Computed values

| Compound | Symmetry | Case | Method | Remark | Work function [eV] |
|---|---|---|---|---|---|
| rhombohedral Al6AuLa2Ge4 (10-11) surface | #166 | 7.3 Å film | r²SCAN | - | 3.5 |
| rhombohedral CrLaAs2 (11-20) surface | #166 | 6.0 Å film | HSEsol | - | 3.7 |
| MgHfCuZn | F-43m | (110) surface, 6.7 Å film | HSE | - | 4.3 |
| tetragonal CuCo2Ti2 (101) surface | #127 | 10.5 Å film | r2SCAN+rVV10 | - | 3.8 |
| tetragonal Pd2Ta (001) surface | #139 | 16.7 Å film | DFT-LDA | - | 5.4 |
| rhombohedral Sn4AuPd2 (10-11) surface | #166 | 11.2 Å film | r²SCAN | doubtful | 4.4 |
| monoclinic In5Ir2 (001) surface | #15 | 3.8 Å film | r²SCAN | - | 4.1 |
| tetragonal SnNbHf (001) surface | #139 | 22.7 Å film | r²SCAN | - | 3.8 |